Calculated properties

DFT (r2SCAN) run on CoFeMnSb (F-43m, #216) finished: Mn 3d PDOS per atom integrated over occupied states = 5.8, occupied Mn 3d band center relative to the Fermi level = -2.37 eV, Fe 3d PDOS per atom integrated over occupied states = 7.2, occupied Fe 3d band center relative to the Fermi level = -1.46 eV, Co 3d PDOS per atom integrated over occupied states = 8.1, occupied Co 3d band center relative to the Fermi level = -1.83 eV
DFT (r2SCAN) run on Rh3Fe2Mg (P4/mmm, #123) finished: logarithmic volume derivative of the magnetic moment = 0.22, bulk modulus = 174 GPa
DFT (r2SCAN) run on Au2Ca2Ba (Cmc2_1, #36) finished: Ba 5p PDOS per atom integrated over occupied states = 6.0, occupied Ba 5p band center relative to the Fermi level = -14.35 eV, Au 5d PDOS per atom integrated over occupied states = 9.9, occupied Au 5d band center relative to the Fermi level = -4.75 eV
DFT (r2SCAN) run on PdInTaO6 (P42nm) finished: conduction-band effective mass = 0.78 mₑ
DFT (r2SCAN) run on Cs2SiH5F (I4mm) finished: F 2p PDOS per atom integrated over occupied states = 5.7, F 2p-band center vs. VBM (occupied states) = -4.63 eV
DFT (r2SCAN) run on NbNaKOF5 (Pna2_1, #33) finished: Vzz at the K nucleus = -1.50 ×10²¹ V/m², potassium electric field gradient (EFG) asymmetry parameter = 0.75, magnitude of CQ(K) = 2.19 MHz, highest-frequency K NQR line = 1.19 MHz, Vzz at the Na nucleus = -0.60 ×10²¹ V/m², sodium electric field gradient (EFG) asymmetry parameter = 0.60
r2SCAN shifted to the HSE06 gap run on Pu2O5 (C2/c, #15) finished: long-wavelength refractive index = 2.16, optical permittivity ε_opt = 4.67, index of refraction at 589 nm = 2.28, optical anisotropy Δn in the long-wavelength limit = 0.097, optical anisotropy Δn (589 nm) = 0.072, lowest photon energy with direct absorption coefficient α_dir ≥ 1 μm⁻¹ = 2.90 eV
DFT (r2SCAN) run on Ba3Ga4Ge4 (C2/m) finished: absorptive part of the interband relative permittivity at 0.5 eV = 37, absorptive part of the interband relative permittivity at 0.75 eV = 27, absorptive part of the interband relative permittivity at 1 eV = 19, absorptive part of the interband relative permittivity at 1.25 eV = 18, absorptive part of the interband relative permittivity at 1.5 eV = 18, absorptive part of the interband relative permittivity at 2 eV = 18
DFT (r2SCAN) run on ordered Na0.5Li2.5Sn2 (R3m, #160) finished: DOS(EF) = 0.23 per eV per atom
DFT (r2SCAN) run on Au7Ca2 (Cmcm, #63) finished: bare Drude plasma energy = 4.27 eV, lowest principal unscreened plasma frequency = 4.18 eV, Q_LSP (−ε′/ε″) at 633 nm = 0.89, solar absorptance of an opaque sample = 33 %, T_lum (film thickness 10 nm) = 36 %, hyperbolic bandwidth = 0.00 eV
r2SCAN+rVV10 run on PaLiRbBr6 (P-31c, #163) finished: magnitude of CQ(Li) = 0.0085 MHz, highest-frequency Li NQR line = 0.0042 MHz, Vzz at the Br nucleus = 6.69 ×10²¹ V/m², bromine electric field gradient (EFG) asymmetry parameter = 0.76, magnitude of CQ(Br) = 50.0 MHz, highest-frequency Br NQR line = 27.3 MHz
r2SCAN+U run on Rb3PuF6 (C2) finished: Pu–F nearest-neighbor distance = 2.28 Å, Rb–F nearest-neighbor distance = 2.72 Å
r2SCAN+U run on Ti4LaBa3O12 (P4/mmm, #123) finished: V/N = 13 Å3/atom
r2SCAN+rVV10 run on PuPaNa2Te4 (P2/m, #10) finished: average QTAIM atomic volume of Na = 10.1 Å³, average QTAIM atomic volume of Pa = 24.2 Å³, average QTAIM atomic volume of Pu = 23.8 Å³, average QTAIM atomic volume of Te = 47.6 Å³
r2SCAN+rVV10 shifted to the HSE06 gap run on Pu2MgCs2S6 (C2/m, #12) finished: long-wavelength refractive index = 2.27, optical permittivity ε_opt = 5.15, index of refraction at 589 nm = 2.62, optical anisotropy Δn in the long-wavelength limit = 0.341, optical anisotropy Δn (589 nm) = 0.959, lowest photon energy with direct absorption coefficient α_dir ≥ 1 μm⁻¹ = 1.98 eV
DFT (r2SCAN) run on YAu4In3 (R-3m) finished: average net Bader charge per Y atom = 1.81 e, average net Bader charge per Au atom = -0.93 e, average net Bader charge per In atom = 0.64 e
DFT (r2SCAN) run on Na6OSe2 (P-3m1) finished: enthalpy of formation = -1.2 eV per atom
DFT (r2SCAN) run on La2Pt3AlGe4 (P-4m2) finished: density of states at the Fermi energy including spin-orbit interaction = 0.33 per eV per atom
r2SCAN+rVV10 run on Sb3TeAt7 (P3m1, #156) finished: enthalpy of formation = -0.2 eV per atom
DFT (r2SCAN) run on FeGdB4 (Pbam, #55) finished: plasma frequency = 2.03 eV, rms Fermi velocity ⟨v_F²⟩^(1/2) = 2.81 ×10⁵ m/s, ρλ = 35.4 ×10⁻¹⁶ Ω m², smallest principal plasma frequency = 1.56 eV, largest principal plasma frequency = 2.67 eV, ρλ product along the best axis = 20.1 ×10⁻¹⁶ Ω m²
DFT (r2SCAN) run on ordered K0.5Li0.5FeP (P4mm, #99) finished: Vzz at the K nucleus = -2.10 ×10²¹ V/m², potassium electric field gradient (EFG) asymmetry parameter = 0.04, magnitude of CQ(K) = 3.06 MHz, highest-frequency K NQR line = 1.53 MHz, Vzz at the Li nucleus = 0.15 ×10²¹ V/m², lithium electric field gradient (EFG) asymmetry parameter = 0.04
DFT (r2SCAN) run on Sr6NiIn2 (P21/c) finished: saturation magnetization = 0.009 T, spin polarisation at the Fermi level = 21 %
DFT (r2SCAN) run on In4AgSr5 (P4/mmm, #123) finished: average QTAIM atomic volume of Sr = 21.9 Å³, average QTAIM atomic volume of Ag = 40.0 Å³, average QTAIM atomic volume of In = 44.4 Å³
r2SCAN with spin–orbit coupling run on BiCa3P (P4/mbm, #127) finished: VB spin splitting = 0.00 meV, spin-splitting parameter α of the valence band = 0.00 eV Å, spin splitting ΔCB = 0.00 meV, spin-splitting strength α in the conduction band = 0.00 eV Å